formula, system, theory, remark, result
N2H4 on Mo(321) with 6.3 preadsorbed I atoms per nm², 1.11 nm² cell, RPBE//rev-vdW-DF2, the same calculation in rev-vdW-DF2 missed its lab check on clean surfaces, adsorption energy E_ads (negative = bound) -0.46 eV; change in adsorption energy relative to the clean surface (positive = weaker binding) 0.67 eV
I adatom on the Ru(0001) surface with an initial Cl areal density of 6.9 nm⁻², 1.02 nm² cell, rev-vdW-DF2, this method missed its lab check on clean surfaces, adsorption energy E_ads (negative = bound) -2.37 eV; change in adsorption energy relative to the clean surface (positive = weaker binding) 1.33 eV
Ni(iPr-dad)2 adsorbed on Ni/Si-terminated NiSi(111) precovered with 3.9 I per nm², "1.54 nm² cell, iPr-dad: 1,4-diisopropyl-1,4-diazabutadiene", optB88-vdW//rev-vdW-DF2, the same calculation in rev-vdW-DF2 missed its lab check on clean surfaces, adsorption energy E_ads (negative = bound) -1.56 eV
HI on Ir(111) with 5.8 preadsorbed I atoms per nm², 1.03 nm² cell, rev-vdW-DF2, this method missed its lab check on clean surfaces, adsorption energy E_ads (negative = bound) -0.82 eV
"O3 on GaN(10-10) with OH on all top Ga sites and H on all top N sites, one per site", "coverage 1.01 per nm², intact", rev-vdW-DF2//r2SCAN+rVV10, not checked against measurements, adsorption energy (negative if bound) -0.39 eV
NO_ads on rhodium (100), -, r2SCAN+rVV10//rev-vdW-DF2, the same calculation in rev-vdW-DF2 missed its lab check, "adsorption energy E_ads (negative = bound) -2.83 eV; formation energy E_f with respect to gaseous NH3, H2O and H2 1.63 eV"
SiMe3Cl adsorbed on β-Si3N4(0001) with 6.0 Cl and 6.0 NH per nm², "coverage 0.67 per nm², intact", ωB97M-V//r2SCAN+rVV10, not checked against measurements, adsorption energy (negative if bound) -0.37 eV
"SiH4/C6H6-covered tetragonal MoSi2(112) (Si-terminated, 1.8 C6H6/nm²)", 1.65 nm² cell, rev-vdW-DF2, this method missed its lab check on clean surfaces, adsorption energy E_ads (negative = bound) -0.31 eV
SiCl4 adsorbed on Si-terminated IrSi(011) (axes b < a < c) precovered with 3.8 PF3 per nm², 1.57 nm² cell, optB88-vdW//rev-vdW-DF2, the same calculation in rev-vdW-DF2 missed its lab check on clean surfaces, adsorption energy E_ads (negative = bound) -0.60 eV; change in adsorption energy relative to the clean surface (positive = weaker binding) -0.06 eV
Si2Cl6 on Si-terminated NiSi2(111) with 1.7 preadsorbed PF3 per nm², 1.15 nm² cell, rev-vdW-DF2, this method missed its lab check on clean surfaces, adsorption energy E_ads (negative = bound) -0.60 eV; change in adsorption energy relative to the clean surface (positive = weaker binding) -0.11 eV
SiMe3(OMe) adsorbed on bare monoclinic ZrO2(-111), "coverage 0.75 per nm², intact", HSE06-D3//r2SCAN+rVV10, "not checked against measurements; at best metastable, as a reacted form is lower in r2SCAN+rVV10", adsorption energy (negative if bound) -1.42 eV
atom of chlorine bound to the silicon-terminated (110) face of Mo3Si already covered with 14.8 fluorine atoms per square nanometer, 1.35 nm² cell, RPBE//rev-vdW-DF2, the same calculation in rev-vdW-DF2 missed its lab check on clean surfaces; the surface itself rearranges; the layer has a lower arrangement that the search missed; may include a further rebuilding of the surface, adsorption energy E_ads (negative = bound) -2.44 eV